Computed values

1. tetragonal HfO₂:Lu,Ta (P42/nmc, 12.5% Lu and 12.5% Ta relative to all cations), fully relaxed Hf₂₄Lu₄Ta₄O₆₄ supercell, one special quasi-random structure: r2SCAN+rVV10 effective coordination number of Lu 7.6, mean bond length of Lu 2.276 Å, effective coordination number of Hf 6.7, mean bond length of Hf 2.140 Å, effective coordination number of Ta 5.0, mean bond length of Ta 1.957 Å
2. Lu,Ta-codoped polar orthorhombic Hf₀.₅Zr₀.₅O₂ (Pca2₁) with 6.25% Lu and 6.25% Ta on the cation sites, fully relaxed Hf₁₄Zr₁₄Lu₂Ta₂O₆₄ supercell, one special quasi-random structure: r2SCAN+rVV10 effective coordination number of Lu 6.8, mean bond length of Lu 2.226 Å, effective coordination number of Hf 6.7, mean bond length of Hf 2.132 Å, effective coordination number of Zr 6.8, mean bond length of Zr 2.145 Å
3. (Lu, Ta) co-doped monoclinic Hf₀.₅Zr₀.₅O₂ (P21/c) with 12.5% Lu and 12.5% Ta on the cation sites, fully relaxed Hf₁₂Zr₁₂Lu₄Ta₄O₆₄ supercell, one special quasi-random structure: r2SCAN+rVV10 effective coordination number of Lu 6.7, mean bond length of Lu 2.214 Å, effective coordination number of Hf 6.7, mean bond length of Hf 2.129 Å, effective coordination number of Zr 6.7, mean bond length of Zr 2.138 Å
4. Lu,Nb-codoped polar orthorhombic ZrO₂ (Pca2₁) with 3.12% Lu and 3.12% Nb on the cation sites, fully relaxed Zr₃₀LuNbO₆₄ supercell, one special quasi-random structure: r2SCAN+rVV10 effective coordination number of Lu 6.8, mean bond length of Lu 2.231 Å, effective coordination number of Zr 6.7, mean bond length of Zr 2.146 Å, effective coordination number of Nb 6.4, mean bond length of Nb 2.043 Å